{"formula": "Sb2PS2", "sg": "C2/m", "xc": "r2SCAN+D3(BJ)", "average distance between P and its 3 nearest neighbours [Å]": 2.466}
{"formula": "CaGe2AsP", "sg": "P2/m", "xc": "rVV10", "average distance between P and its 3 nearest neighbours [Å]": 2.558, "average distance between As and its 3 nearest neighbours [Å]": 2.637}